First-principles data

Within r²SCAN, the Ge_Fe defect in hcp iron in P63/mmc, No. 194 (1 in 36) is found to have a density of states within about 0.4 eV of the Fermi energy of 0.937 states/eV per atom, a spin polarisation in the vicinity of the Fermi level of -68.79 %, a net spin magnetic moment per cell of 96.85 μB and a maximum local spin moment of 2.914 μB.

The neutral V_Mg defect in MgLaSn in P63/mmc, No. 194 (36-atom cell) was studied in HISS, where its density of states within about 0.4 eV of the Fermi energy equals 0.407 states/eV per atom.

The In_Bi defect (9-fold site) in Ba10Bi4O3 in I4/mmm, No. 139 (1 in 8) was studied in r²SCAN, where its density of states within about 0.4 eV of the Fermi energy equals 0.387 states/eV per atom.

Within r²SCAN, Sc2IrAgAl4 in Pm, No. 6 is found to have a density of states within about 0.4 eV of the Fermi energy of 0.412 states/eV per atom.

The Sn_Bi defect in Pt2BiTe3 in P-3m1, No. 164 (1 in 6) was studied in HSE, where its density of states within about 0.4 eV of the Fermi energy equals 0.322 states/eV per atom.

Within r²SCAN, the Ni_Nb defect (6-fold site) in Nb3Si2 in P4/mbm, No. 127 (1 in 18) is found to have a density of states within about 0.4 eV of the Fermi energy of 0.472 states/eV per atom.

The neutral Al_Pt defect (site 1 of 2) in Pt3Cu2Al10 in C2/m, No. 12 (45-atom cell) was studied in GGA-PBEsol, where its density of states within about 0.4 eV of the Fermi energy equals 0.333 states/eV per atom.

anti-ThCr2Si2-type La2BiO2 was studied in MGGAC, where its density of states within about 0.4 eV of the Fermi energy equals 0.160 states/eV per atom.

The Sn_Ga defect in Sc4Pd2AuGa in R-3m, No. 166 (1 in 4) was studied in GGA-PBEsol, where its density of states within about 0.4 eV of the Fermi energy equals 0.758 states/eV per atom.

Within HSE, the neutral V_Pd defect in Pd2Au5Zn in Pbam, No. 55 (32-atom cell) is found to have a density of states within about 0.4 eV of the Fermi energy of 0.235 states/eV per atom.

Within HSE, spinel Yb2MnSe4 is found to have a density of states within about 0.4 eV of the Fermi energy of 0.043 states/eV per atom, a spin polarisation in the vicinity of the Fermi level of 100 % and a maximum local spin moment of 4.271 μB.

As substituting for Si (3-fold site) in Hf3Ni2Si4 in C2/m (1 in 12) was studied in optB88-vdW, where its density of states within about 0.4 eV of the Fermi energy equals 0.390 states/eV per atom.